rock-salt magnesium oxide, point defect Na_Mg, charge 0, spin 1/2, about Cs symmetry, nucleus: Mg with 6 O at 2.02 to 2.13 Å, 2.13 Å from the atom with the most spin by r²SCAN on HSE06 geometries (remark: HSE06, which gave the structure, may spread the hole too far; its structure isn't quite that of the measured centre) -> quadrupole coupling eQVzz/h of ²⁵Mg -0.12 MHz, net spin on the atom (in its Voronoi cell) 0.002 electrons
theta-Al2O3 (C2/m), F on O's site next to Mg on Al's site, charge -1, spin 1/2, on the O site with 3 Al at a mean 1.83 Å and the Al site with 6 O at a mean 1.93 Å, about C1 symmetry, nucleus: Mg with 5 O at 1.97 to 2.16 Å and 1 F at 2.14 Å, part of the defect, 3.23 Å from the atom with the most spin by PBEsol on HSE06 geometries (remark: this charge is never the stable one) -> quadrupole coupling eQVzz/h of ²⁵Mg 10.8 MHz, net spin on the atom (in its Voronoi cell) 0.022 electrons